Simulation summary

Compound & Symmetry & Case & Functional & Remark & Result \\
\hline
hafnium silicide Hf2Si & #194 & - & r²SCAN & doubtful & Drude plasma energy (along c) 2.795 eV \\
titanium phosphide TiP & #160 & - & GGA-PBEsol & doubtful & Drude plasma energy (along c) 1.578 eV; resistivity times mean free path, ρλ (along c) 56.67 10⁻¹⁶ Ω m² \\
Mo-Rh-Pt compound MoRhPt & #107 & - & GGA-PBEsol & doubtful & Drude plasma energy (along c) 4.347 eV \\
vanadium telluride V2Te & #139 & - & r²SCAN & doubtful: two programs disagree under PBEsol & Drude plasma energy (along c) 4.393 eV; resistivity times mean free path, ρλ (along c) 11.03 10⁻¹⁶ Ω m² \\
Ti-Rh-Zn compound TiRh2Zn & #123 & - & GGA-PBEsol & doubtful & Drude plasma energy (along c) 1.102 eV; resistivity times mean free path, ρλ (along c) 122.5 10⁻¹⁶ Ω m² \\
Ru-Co-Ni-Al compound RuCoNiAl3 & #99 & (001)-plane biaxial strain: -1% & GGA-PBEsol & doubtful & Drude plasma energy (along c) 3.452 eV \\
Ag-Au-Zn compound Ag2AuZn3 & #166 & - & GGA-PBEsol & doubtful & Drude plasma energy (along c) 7.050 eV \\
niobium zirconium nitride NbZrN & #129 & - & r²SCAN & doubtful & Drude plasma energy (along c) 2.185 eV; resistivity times mean free path, ρλ (along c) 40.04 10⁻¹⁶ Ω m² \\
Ba2NiAuAs2 & P-6m2 & - & r²SCAN & doubtful & Drude plasma energy (along c) 0.170 eV \\
MgMoAu2 & P4/mmm & on the lattice of MgMoIr2 & GGA-PBEsol & doubtful & Drude plasma energy (along c) 3.626 eV \\
Ti-W-Rh compound Ti2WRh & #123 & - & GGA-PBEsol & doubtful & Drude plasma energy (along c) 4.259 eV \\
HfIn & P4/nmm & - & r²SCAN & doubtful & Drude plasma energy (along c) 3.541 eV; resistivity times mean free path, ρλ (along c) 25.12 10⁻¹⁶ Ω m² \\